We ran DFT (r2SCAN) on Th3In5 in Cmcm and found that its shear modulus is 33.6 GPa, its Young's modulus is 88.2 GPa, its Poisson ratio is 0.31, its density is 9.49 g/cm³, its hydrostatic bulk modulus is 78.0 GPa and its universal anisotropy index is 0.08.